Q: What does HSE06 give for ordered ZnS₀.₂₅Te₀.₇₅ in Amm2?
A: The theoretical largest energy gap near the Fermi level is 1.406 eV and the theoretical gap between the highest occupied and lowest unoccupied levels is 1.406 eV.

Q: What does HSE06 give for neutral v_In in Y₁₀In₃Sn₃ in P-62m (32 atoms per supercell)?
A: The near-Fermi-level density of states (DOS, window half-width ≈ 0.4 eV) is 0.521 states/eV per atom.

Q: What does r2SCAN give for the (110) surface of MnIr4 in I4/m (4.2 Å film) (remark: not the ground state)?
A: The average nearest-neighbor distance is 2.546 angstrom, the film thickness t from the outermost nuclear positions is 2.992 angstrom and the minimum nearest-neighbour distance is 2.544 angstrom.

Q: What does PBEsol give for Y₅ZrN₆ in C2/m (remark: without LO-TO splitting)?
A: The top zone-centre optical mode is 562 cm-1.

Q: What does PET-OMat-S (machine-learned potential) give for a neutral Li interstitial in TiSi3C4 in Amm2 (64-atom cell, from the pure elements)?
A: The E_f is -0.23 eV.

Task: estimate the HSE06 result for neutral Cuᵢ in Cd₂HgSe₃ in Cm (30-atom cell, μi = μi(pure element)) (remark: doubtful: it includes the strain energy of another functional's geometry).
Answer: E_f 1.52 eV

Task: estimate the r2SCAN result for MnAlSi in P4/nmm (remark: doubtful: it includes the strain energy of another functional's geometry).
Answer: formation energy from the elements -0.27 eV atom⁻¹

Q: What does r2SCAN give for BeCd₂ZnS₄ (11-20) in R3m (slab thickness = 9.6 Å)?
A: The γ_surf is 0.30 J/m2.

Q: What does PBE0 give for Pd substituting for Cu in delafossite CuGaO2 in R-3m (25% Pd)?
A: The theoretical gap between the highest occupied and lowest unoccupied levels is 1.543 eV, the total spin magnetic moment of the cell is 1 Bohr magnetons and the maximum local spin moment is 0.465 Bohr magnetons.

Task: estimate the HSE06 result for Cd_Ga (site 3 of 3) in InGa₅Sb₆ in P-4m2 (1 out of 10).
Answer: theoretical largest energy gap near the Fermi level 0.340 eV and theoretical gap between the highest occupied and lowest unoccupied levels 0.000 eV

Task: estimate the mBEEF result for Li_Bi in rhombohedral BiFeO₃ in R3c (1 out of 8) (remark: doubtful: it includes the strain energy of another functional's geometry).
Answer: substitution energy -0.12 eV

Q: What does MACE-MPA-0 (machine-learned potential) give for Bi_Te in SrTeO₃ in P2₁/c (1 out of 8)?
A: The substitution energy is 0.85 eV.

Task: estimate the PBE0 result for neutral S_Se (site 1 of 3) in ordered GaSe₀.₃₇₅S₀.₆₂₅ in P1 (32 atoms per supercell).
Answer: theoretical largest energy gap near the Fermi level 2.850 eV and theoretical gap between the highest occupied and lowest unoccupied levels 2.850 eV

Q: What does TM give for ScIrAl₂ (001) in Cmcm (slab thickness = 7.0 Å)?
A: The electron work function is 3.99 eV.

Q: What does PBEsol+DMFT give for Fe_W in W₂B in I4/mcm (Fe doping level: 6.25%)?
A: The largest long-lived d-shell local moment in the paramagnetic state is 0.886 Bohr magnetons and the largest instantaneous d-shell magnetic moment is 1.991 Bohr magnetons.

Task: estimate the PBEsol+DMFT result for Pt_Fe (next to 1 Al and 13 Fe) in Fe₈Al in I4/mmm (1 out of 24).
Answer: largest long-lived d-shell local moment in the paramagnetic state 2.140 Bohr magnetons and largest instantaneous d-shell magnetic moment 2.521 Bohr magnetons